{"compound": "WMoSe4", "system": "sheet", "method": "GGA-PBE", "mean in-plane stiffness (2D Young's modulus) [N/m]": 109.0}
{"compound": "ZrSSe", "system": "2D slab", "method": "SevenNet-0 (machine-learned potential)", "mean in-plane stiffness (2D Young's modulus) [N/m]": 48.22}
{"compound": "MoSe2", "system": "2D slab", "method": "GGA-PBE", "mean in-plane stiffness (2D Young's modulus) [N/m]": 103.6}
{"compound": "HfTi2Se6", "system": "sheet", "method": "CHGNet 0.3.0 (machine-learned potential)", "mean in-plane stiffness (2D Young's modulus) [N/m]": 24.10}
{"compound": "YOCl", "system": "2D slab", "method": "GGA-PBEsol", "mean in-plane stiffness (2D Young's modulus) [N/m]": 111.4}
{"compound": "TiSeTe", "system": "2D slab", "method": "GGA-PBEsol", "remark": "doubtful: the smearing may have much effect on the result", "mean in-plane stiffness (2D Young's modulus) [N/m]": 19.01}
{"compound": "Bi2Te3", "system": "2D slab", "method": "PET-OMat-S (machine-learned potential)", "mean in-plane stiffness (2D Young's modulus) [N/m]": 41.53}
{"compound": "GeSe", "system": "2D slab", "method": "LDA", "mean in-plane stiffness (2D Young's modulus) [N/m]": 48.24}
{"compound": "HfZrN2Br2", "system": "sheet", "method": "SevenNet-l3i5 (machine-learned potential)", "mean in-plane stiffness (2D Young's modulus) [N/m]": 108.5}
{"compound": "HfSTe", "system": "2D slab", "method": "RPBE", "mean in-plane stiffness (2D Young's modulus) [N/m]": 55.20}
{"compound": "BN", "system": "2D slab", "method": "PET-OMAD-S (machine-learned potential)", "mean in-plane stiffness (2D Young's modulus) [N/m]": 260.9}
{"compound": "WSSe", "system": "sheet", "method": "GGA-PBE", "mean in-plane stiffness (2D Young's modulus) [N/m]": 129.6}